DFT results

With HSE06 hybrid DFT, we obtain for LaIr2In2 [I4/mmm, no. 139] a wavenumber of the lowest-lying optical phonon at the Brillouin zone centre (negative if imaginary) of 35.47 cm⁻¹. Calculations on CdZnTe2 [R3m, no. 160] with optB88-vdW yield a wavenumber of the lowest-lying optical phonon at the Brillouin zone centre (negative if imaginary) of 28.22 cm⁻¹. With GGA-PBEsol, we obtain for TlAuCdS2 [P2/c] a wavenumber of the lowest-lying optical phonon at the Brillouin zone centre (negative if imaginary) of 28.15 cm⁻¹. Calculations on ZnHfO3 [R-3, no. 148] with MACE-MPA-0 (machine-learned potential) yield a wavenumber of the lowest-lying optical phonon at the Brillouin zone centre (negative if imaginary) of 102.8 cm⁻¹. With PET-OMAD-S (machine-learned potential), we obtain for Hg4Be3Se2Te5 [R3m, no. 160] a wavenumber of the lowest-lying optical phonon at the Brillouin zone centre (negative if imaginary) of 15.32 cm⁻¹. Calculations on Ca2Cu5Al2 [P4/mmm, no. 123] with optPBE-vdW yield a wavenumber of the lowest-lying optical phonon at the Brillouin zone centre (negative if imaginary) of -66.32 cm⁻¹. With GGA-PBEsol, we obtain for Sc2HfIn [P4/mmm] a wavenumber of the lowest-lying optical phonon at the Brillouin zone centre (negative if imaginary) of 93.62 cm⁻¹. Calculations on Ru6CoAg [Pm-3, no. 200] with MACE-MPA-0 (machine-learned potential) yield a wavenumber of the lowest-lying optical phonon at the Brillouin zone centre (negative if imaginary) of -89.90 cm⁻¹. Calculations on C14H16Cu2N8S4 [P-1, no. 2] (P = 0.5 GPa) with r2SCAN+D3(BJ) yield a wavenumber of the lowest-lying optical phonon at the Brillouin zone centre (negative if imaginary) of 60.56 cm⁻¹. Calculations on BeCo2Si [P4/mmm, no. 123] with HSE12s yield a wavenumber of the lowest-lying optical phonon at the Brillouin zone centre (negative if imaginary) of 215.7 cm⁻¹. Calculations on Zr3GeAs [Cmcm, no. 63] with GGA-PBEsol yield a wavenumber of the lowest-lying optical phonon at the Brillouin zone centre (negative if imaginary) of 74.13 cm⁻¹. With optPBE-vdW, we obtain for Cd2InSbO6 [R3, no. 146] a wavenumber of the lowest-lying optical phonon at the Brillouin zone centre (negative if imaginary) of 86.59 cm⁻¹. With PET-MAD-S 1.6 (machine-learned potential), we obtain for In2SiSTe2 [P3m1, no. 156] a wavenumber of the lowest-lying optical phonon at the Brillouin zone centre (negative if imaginary) of 55.73 cm⁻¹. Calculations on In3AlNSb3 [P3m1] with GGA-PBEsol yield a wavenumber of the lowest-lying optical phonon at the Brillouin zone centre (negative if imaginary) of 23.37 cm⁻¹. Calculations on Xe [P6_3/mmc, no. 194] (P = 4.5 GPa) with HSE06+D3 yield a wavenumber of the lowest-lying optical phonon at the Brillouin zone centre (negative if imaginary) of 40.09 cm⁻¹. Calculations on Sr2CN2H2 [P-3m1] with PET-MAD-S 1.6 (machine-learned potential) yield a wavenumber of the lowest-lying optical phonon at the Brillouin zone centre (negative if imaginary) of 71.66 cm⁻¹.